First-principles data

| Formula | Space group | Case | Functional | Remark | Result |
|---|---|---|---|---|---|
| CuMg$_5$Zn$_4$ | P4/mmm | point defect V$_\text{Cu}^{0}$, supercell size: 40 atoms | r²SCAN | - | mean outward shift of the defect site's first shell of neighbours -0.042 Å; largest shift of a host atom 0.067 Å |
| HfS$_6$VZr | R3 | - | PBEsol+DMFT | - | largest lasting moment of a d shell in the paramagnet 1.048 μB; largest instantaneous moment of a d shell 1.897 μB; mass enhancement of the quasiparticles 1.953 |
| Ni$_2$Si$_6$Ti | P-3m1 | (10-10) slab, thickness t = 9.6 Å | TM | - | work function 4.85 eV |
| AsRb$_2$Tl | Amm2 | - | r²SCAN | - | lattice constant a 4.415 Å; lattice constant b 5.451 Å; lattice constant c 13.31 Å; density 4.668 g/cm³; mean distance to the nearest neighbour 3.223 Å; mean distance from As to its 2 nearest neighbours 2.793 Å |
| antifluorite Li$_2$O | - | point defect Si$_\text{O}$, 1 out of 16 | HSE06 | doubtful: it includes the strain energy of another functional's geometry | substitution energy 10.97 eV |
| LuO$_2$P$_2$YZn$_2$ | P2/m | - | r²SCAN | - | density 6.293 g/cm³; mean distance to the nearest neighbour 2.290 Å; lattice constant a 6.669 Å; lattice constant b 3.852 Å; lattice constant c 10.28 Å; β of the conventional cell 102.5 ° |
| FrH$_2$Na | P4/nmm | - | PBEsol | - | hole mass (harmonic mean over directions) 1.433 m_e; shear modulus (Hill average) 7.06 GPa; Young's modulus (Hill average) 18.21 GPa; elastic constant C11 22.34 GPa; elastic constant C12 19.80 GPa |
| CuTa$_5$ | C2/m | (110) slab, thickness t = 12.8 Å | HSE06 | - | calculated band gap 0.00 eV |
| Mg2TiO4 | P4122 | - | HSE06 | - | calculated widest gap near the Fermi level 5.315 eV; calculated gap between filled and empty levels 5.315 eV |
| BaCoCuF$_6$ | C2 | point defect V$_\text{F}^{0}$ (site 3 of 3), supercell size: 27 atoms | PBEsol | doubtful | calculated widest gap near the Fermi level 0.544 eV |
| Sc$_4$SeTe | Cmcm | - | rMS-RPBEl | - | density of states within about 0.4 eV of the Fermi level 0.817 states/eV per atom |
| L21 Co$_2$FeGe | - | point defect Ti$_\text{Fe}$, 1 out of 8 | r2SCAN+rVV10 | - | substitution energy -0.91 eV |
| Ga$_2$Li$_{10}$S$_7$Se | Cm | near configuration | r2SCAN+SOC | doubtful: it includes the strain energy of another functional's geometry | interaction energy of the pair (negative for attraction) -0.029 eV |
| Au$_3$InSb$_2$ | I4/mmm | (110) slab, thickness t = 8.4 Å | PBEsol | doubtful | density of states within about 0.2 eV of the Fermi level 0.422 states/eV per atom |
| Cd$_3$S$_4$Zn | Cc | point defect H$_\text{i}^{0}$, 32-atom simulation cell, with respect to the elemental phases | PBEsol | - | defect formation energy 1.91 eV |
| Heusler AlCo$_2$Nb | Fm-3m | point defect Cd$_\text{Co}$, 25% Cd-doped | LDA | - | density of states within about 0.4 eV of the Fermi level 0.784 states/eV per atom; spin polarisation near the Fermi level -12.64 %; net spin moment of the cell 1.522 μB; largest spin moment on one atom 0.786 μB |